Crystal, Functional, Clamped-ion dielectric permittivity ε(∞), Lowest optical phonon frequency [cm-1], Frequency of the highest optical mode at the Γ point (LO–TO splitting included) [cm-1], Polar coupling factor 1/ε(∞) − 1/ε(0)
ferruccite (NaBF₄), DFT-r2SCAN, 1.75, 41, 1182, 0.326